DFT results

crystal & system & method & shortest Si-Al contact [angstrom] & GB expansion along the plane normal, referenced to the clean GB [angstrom] \\
\hline
Si at the Σ13 (510)[001] symmetric tilt grain boundary in fcc Al & substituting for Al, 0.82 solute atoms per nm² & r2SCAN & 2.62 & -0.04 \\